Computed values

tetragonal GeMoRuSi₃ (space group P4mm, #99) / DFT (PBE) (remark: doubtful: it includes the strain energy of another functional's geometry) / formation enthalpy: -0.25 eV/atom
cubic Ag₃NbS₄ (space group P4̄3m, #215) / DFT (PBEsol) / formation enthalpy: -0.48 eV/atom
monoclinic Mo₂N₃W (space group C2/m, #12), C2/m ordering, 50% unlike pairs / PET-MAD-S 1.6 (machine-learned potential) / formation enthalpy: -0.45 eV/atom
tetragonal La₂LiRh₂ (space group P4/mbm, #127) / PET-OMAD-S (machine-learned potential) / formation enthalpy: -0.56 eV/atom
SiO2 (space group Cmcm) / r2SCAN meta-GGA (remark: doubtful: it includes the strain energy of another functional's geometry) / formation enthalpy: -2.91 eV/atom [expt.: SiO2 (alpha quartz, P3121): formation enthalpy = -910.94 kJ/mol]
YGaScN3 (space group Cm) / PET-OMAD-S (machine-learned potential) / formation enthalpy: -1.31 eV/atom
tetragonal CoFeNiPt (space group P4mm, #99) / DFT (PBE) / formation enthalpy: -0.05 eV/atom
trigonal GeO₈Si₂Zr (space group P3m1, #156) / DFT (PBEsol) / formation enthalpy: -2.58 eV/atom
Zn2Ta2O7 (space group Fd-3m) / r2SCAN meta-GGA (remark: doubtful: it includes the strain energy of another functional's geometry) / formation enthalpy: -2.41 eV/atom
trigonal C₃NbTaTi (space group P3̄m1, #164), P3̄m1 ordering, 0% unlike pairs / DFT (PBE) / formation enthalpy: -0.75 eV/atom
LaV5P3 (space group Cmcm) / DFT (PBE) / formation enthalpy: -0.82 eV/atom
orthorhombic AuCuSn₈ (space group C222, #21) / DFT (PBE) / formation enthalpy: -0.03 eV/atom